| Formula | Symmetry | Theory | Formation energy per F atom by the RPA [eV] |
|---|---|---|---|
| CuHgF7 | C2/c | derived from the RPA on formation and cohesion (on r2SCAN's orbitals) | -1.29 |